initially bare monoclinic HfO2(-111), then modified (O replaced by S: 5.3 per nm²), recoil ejection of HfS from the surface, kick along the outward normal to the group HfS as a whole with ligands that it shared with its neighbours, which has 3 Hf-O, 2 Hf-S and 1 S-Hf bonds to the surface and whose Hf lies 1.44 Å below the highest atom, 1.31 nm² cell at 0 K by r2SCAN molecular dynamics (remark: not checked against measurements; may be off, as the trajectory didn't conserve energy well) -> estimated outward kinetic energy of the ejected HfS2 after a recoil of 19.02 eV 0.10 eV